First-principles data

When tin at the sulfur position in ordered ZnSe0.25S0.75 (P-43m) (an ordered alloy) is calculated with r2SCAN meta-GGA (remark: this charge state isn't settled), the QTAIM charge of the Sn atom with the defect in the +1 charge state is 0.09 e.
When a top Sn atom (originally bonded to 5 O and 1 F) carrying 3 OCH3 (the surface has 3 F fewer) on rutile SnO2(110) fluorinated to a coverage of 9.3 F atoms/nm² (1.29 nm² cell) is calculated with r²SCAN+rVV10 (remark: a state may be metastable; sensitive to the slab's thickness), the q_Bader(Sn) is 2.48 e, the total Bader charge on the ligands is -1.72 e, the Sn atom outward displacement is 1.42 Å, the bond length from the Sn atom to its nearest bonded surface atom is 2.15 Å and the number of remaining Sn–surface bonds is 2.
When Sn on Se's site in MgZn7Se8 (F-43m) (an ordered alloy, on the 16e site with 4 Zn neighbours at a mean 2.47 Å) is calculated with r2SCAN meta-GGA, the QTAIM charge of the Sn atom with the defect in the +4 charge state is 0.89 e, the QTAIM charge of the Sn atom with the defect in the 0 charge state is -0.11 e and the QTAIM charge of the Sn atom with the defect in the -2 charge state is -0.28 e.